DFT results

compound & space group & system & method & remark & result \\
\hline
4H-carborundum & P6$_{3}$mc & complex formed by a P substitutional on C and a C self-interstitial, on the hexagonal site of C, net spin 0 μB at charge +1 and 1 μB at charge 0 & r2SCAN & may be a broken-symmetry spin state; it has rearranged away from the named sites & mass-weighted structural difference ΔQ = (Σ m$_{i}$ ΔR_i²)^½ between charge states +1 and 0 4.37 amu^½ Å; peak atomic displacement for the +1/0 charge-state pair 0.52 Å \\
indium gallium zinc oxide (InGaZnO$_{4}$) & P2/m & complex formed by a Hf substitutional on In and a W substitutional on In, with its cations ordered, on the In site with 6 O neighbours at a mean 2.19 Å and the In site with 6 O neighbours at a mean 2.19 Å, net spin 1 μB at charge +3 and 2 μB at charge +2, in a metastable form at charge +3 & r2SCAN & the pair isn't bound at some charges & mass-weighted structural difference ΔQ = (Σ m$_{i}$ ΔR_i²)^½ between charge states +3 and +2 2.01 amu^½ Å; peak atomic displacement for the +3/+2 charge-state pair 0.11 Å \\
polar-face SiO$_{2}$/4H-SiC structure with one Si atom near the interface replaced by La & - & 0.9 Å into the 4H-SiC from interface 2, the C face, (000-1), of 4H-SiC against SiO2, at a site bonded to 4 C & HSE06 & one site in one model; includes a wider rearrangement of the stack; not converged with the cell's size; its depth differs with its charge; includes rebonding & mass-weighted atomic displacement on charge capture or emission, ΔQ (-1/-3) 47.9 amu^½ Å \\
polar orthorhombic hafnium(IV) oxide & Pca2$_{1}$ & C substitutional on O, on the O site with 4 Hf neighbours at a mean 2.18 Å, net spin 0 μB at charge +4 and 1 μB at charge +3, in a metastable form at charge +3 & r2SCAN & it has rearranged away from the named sites & mass-weighted structural difference ΔQ = (Σ m$_{i}$ ΔR_i²)^½ between charge states +4 and +3 5.81 amu^½ Å; peak atomic displacement for the +4/+3 charge-state pair 0.30 Å \\
aluminium nitride (AlN) & - & Os substitutional on Al, net spin 1 μB at charge 0 and 2 μB at charge -1 & HSE06 & - & mass-weighted structural difference ΔQ = (Σ m$_{i}$ ΔR_i²)^½ between charge states 0 and -1 1.31 amu^½ Å; peak atomic displacement for the 0/-1 charge-state pair 0.12 Å \\
corundum (aluminum(III) oxide) & - & complex formed by an Y substitutional on Al and an O vacancy, net spin 0 μB at charge 0 and 1 μB at charge -1 & DD-r²SCAN & - & mass-weighted structural difference ΔQ = (Σ m$_{i}$ ΔR_i²)^½ between charge states 0 and -1 1.89 amu^½ Å; peak atomic displacement for the 0/-1 charge-state pair 0.17 Å \\
magnesium monoxide (MgO) & - & Cr substitutional on Mg, net spin 2 μB at charge +2 and 3 μB at charge +1 & HSE06 & - & mass-weighted structural difference ΔQ = (Σ m$_{i}$ ΔR_i²)^½ between charge states +2 and +1 1.12 amu^½ Å; peak atomic displacement for the +2/+1 charge-state pair 0.11 Å \\
low quartz (silicon(IV) oxide) & - & Ag substitutional on Si, net spin 0 μB at charge -1 and 1 μB at charge -2 & r2SCAN & - & mass-weighted structural difference ΔQ = (Σ m$_{i}$ ΔR_i²)^½ between charge states -1 and -2 8.50 amu^½ Å; peak atomic displacement for the -1/-2 charge-state pair 0.59 Å \\
carbon (C) & Fd$\bar{3}$m & O substitutional, net spin 0 μB at charge 0 and 1 μB at charge -1 & HSE06 & the spin is unsure; may be a broken-symmetry spin state & mass-weighted structural difference ΔQ = (Σ m$_{i}$ ΔR_i²)^½ between charge states 0 and -1 0.55 amu^½ Å; peak atomic displacement for the 0/-1 charge-state pair 0.12 Å \\
wurtzite ZnO & P63mc & F on O's site next to interstitial H, net spin 1 μB at charge +1 and 0 μB at charge 0 & HISS & one charge is never the lowest (negative U); the pair isn't bound at some charges & mass-weighted structural difference ΔQ = (Σ m$_{i}$ ΔR_i²)^½ between charge states +1 and 0 5.14 amu^½ Å; peak atomic displacement for the +1/0 charge-state pair 1.02 Å \\
wurtzite GaN & P63mc & Ca on Ga's site next to P on N's site, net spin 0 μB at charge +1 and 1 μB at charge 0, in a metastable form at charge 0 & DD-r²SCAN & - & mass-weighted structural difference ΔQ = (Σ m$_{i}$ ΔR_i²)^½ between charge states +1 and 0 7.41 amu^½ Å; peak atomic displacement for the +1/0 charge-state pair 0.68 Å \\
beta-Si3N4 & P63/m & P on Si's site next to P on Si's site, net spin 0 μB at charge 0 and 1 μB at charge -1 & r2SCAN & it has rearranged away from the named sites; one charge is never the lowest (negative U) & mass-weighted structural difference ΔQ = (Σ m$_{i}$ ΔR_i²)^½ between charge states 0 and -1 2.78 amu^½ Å; peak atomic displacement for the 0/-1 charge-state pair 0.42 Å \\
diamond cubic Si & Fd-3m & As on Si's site next to interstitial Cl, net spin 1 μB at charge +1 and 0 μB at charge 0, in a metastable form at charge 0 & HSE06 & one charge is never the lowest (negative U) & mass-weighted structural difference ΔQ = (Σ m$_{i}$ ΔR_i²)^½ between charge states +1 and 0 7.40 amu^½ Å; peak atomic displacement for the +1/0 charge-state pair 1.07 Å \\
cubic boron nitride & - & N on the B site, net spin 0 μB at charge +2 and 1 μB at charge +1 & r2SCAN & - & mass-weighted structural difference ΔQ = (Σ m$_{i}$ ΔR_i²)^½ between charge states +2 and +1 1.66 amu^½ Å; peak atomic displacement for the +2/+1 charge-state pair 0.29 Å \\
HfZrO4 & Pc & Fe on Hf's site, net spin 4 μB at charge +2 and 5 μB at charge +1, in a metastable form at charge +1 & DD-r²SCAN & the same atoms are lower as another defect & mass-weighted structural difference ΔQ = (Σ m$_{i}$ ΔR_i²)^½ between charge states +2 and +1 2.86 amu^½ Å; peak atomic displacement for the +2/+1 charge-state pair 0.43 Å \\
gallium monoarsenide (GaAs) & - & complex formed by a N substitutional on As and an As vacancy, net spin 0 μB at charge +3 and 1 μB at charge +2 & HSE06 & one charge is never the lowest (negative U) & mass-weighted structural difference ΔQ = (Σ m$_{i}$ ΔR_i²)^½ between charge states +3 and +2 5.05 amu^½ Å; peak atomic displacement for the +3/+2 charge-state pair 0.35 Å \\